Simulation summary

FeB-type titanium monosilicide (Pnma), +2.25% [100]/[010] shear strain by HSE06 => softest optical mode frequency at q = 0 (negative if unstable) 176.8 cm-1
Rh3MgIn2 (P-3m1) by r²SCAN => ΔE_f -0.60 eV atom⁻¹
La3Hg2 (I4/mmm) by r2SCAN+SOC => ΔE_f -0.52 eV atom⁻¹
KNdTe2 (R-3m) by PBEsol => highest spin magnetic moment among all atomic sites 2.985 Bohr magnetons
ScGa4AlP6 (P3m1) by HSE06 => softest optical mode frequency at q = 0 (negative if unstable) 29.97 cm-1
Sn5Ge4Si (R3m) by PBEsol => ΔE_f 0.11 eV atom⁻¹
SnSi2 (I41/amd), -2.25% (001) biaxial strain, out-of-plane dimension fixed by PBEsol => computed energy gap 0.00 eV
HgB2C8As8 (P-3m1) by r2SCAN+D3(BJ) => crystal density 3.089 g/cm3, avg. NN distance r_NN 1.684 Å, unit cell dimension a 9.131 Å, cell length c 6.833 Å, average distance from the As site to its first coordination shell 1.675 Å
MoNi2Zn (P4/mmm) by PET-OMat-S (machine-learned potential) (remark: without LO-TO splitting) => maximum zone-center phonon frequency (no LO-TO splitting) 252 cm-1
InAl2Ga2As5 (Imm2) by HSE06 => highest Gamma-point phonon wavenumber of the calculated cell 360.8 cm-1
BaSnZnSb2 (Cmc21) by r²SCAN => softest optical mode frequency at q = 0 (negative if unstable) 44.79 cm-1
hR24-tungsten triboride by HSE06 (remark: doubtful: it includes the strain energy of another functional's geometry) => ΔE_f -0.31 eV atom⁻¹
YZn3Al4 (P4/mmm) by HSEsol => density of states within about 0.2 eV of the Fermi energy 0.141 states/eV per atom
η-AuSn4 (Ccce), +1.6% biaxial strain in the (010) plane by r2SCAN-L => density of states within about 0.2 eV of the Fermi energy 0.454 states/eV per atom
CsRb2Na3As2 (R-3m) by HSE06 => crystal density 2.817 g/cm3, avg. NN distance r_NN 3.150 Å, unit cell dimension a 6.555 Å, cell length c 24.84 Å, average distance d_avg from Cs to the 13 nearest atoms 4.200 Å, average distance d_avg from Rb to the 13 nearest atoms 4.042 Å
BaHfAu2Ga2 (P-6m2) by r²SCAN => volume 22.8 Å3/atom
Nb2WMo2 (I4/mmm) by PET-OMat-S (machine-learned potential) => c44 61.21 GPa, isotropic Poisson ratio (VRH) 0.348, longitudinal sound speed in the polycrystalline material 5.428 km s⁻¹, polycrystalline transverse sound velocity 2.620 km s⁻¹, Debye temperature Θ_D from the average sound velocity 342.4 K
GeHfO3 (R3m) by LAK => volume 14.2 Å3/atom
thallium tin triiodide (R-3) by PET-OMat-S (machine-learned potential) (remark: without LO-TO splitting) => maximum zone-center phonon frequency (no LO-TO splitting) 111 cm-1
CuBi3O6 (P2/m) by r²SCAN => computed energy gap 0.73 eV
Ba2Ag (I4/mmm) by BLYP (remark: doubtful: it relaxed to a cell whose proportions differ from the given one's by over 8%) => softest optical mode frequency at q = 0 (negative if unstable) 51.22 cm-1
Ca2Mg3La (P4/mmm) by HSE06 (remark: doubtful: it includes the strain energy of another functional's geometry) => ΔE_f -0.10 eV atom⁻¹
TiRuCu4 (F-43m) by r2SCAN-L => volume 12.7 Å3/atom
HfZr2SiO8 (I-42m) by r²SCAN => volume 10.7 Å3/atom